r2SCAN+rVV10 gives a surface Si atom (bonded to 4 Ni and Si, and to C of the adsorbate; 0.1 Å above the adsorbate-free surface's top heavy atom) beside intact adsorbed hexafluoroacetylacetone (enol) on bare NiSi(010), in the setting Pnma, whose b is the shortest axis (coverage 0.89 per nm²) (remark: the thin slab distorts; the surface is metastable, as it has a lower form) a minimum Si–Ni bond length of 2.32 Å, a maximum bond distance r_max(Si–Ni) of 2.49 Å, a Si–Si bond length of 2.45 Å and a d(Si–C_ads) of 2.08 Å.